| Crystal | Symmetry | Case | Functional | Result |
|---|---|---|---|---|
| CeGa | Cmcm, No. 63 | ε_biax = +1% in the (001) plane | DFT (PBEsol) | longest distance from Ga to its first shell of neighbours 2.575 Å; strain normal to the (001) plane -0.716 % |
| MoW₂Se₃Te₃ | P3m1, No. 156 | at 3 GPa | r2SCAN+rVV10 | density of states within about 0.2 eV of the Fermi level 0.328 states/eV per atom |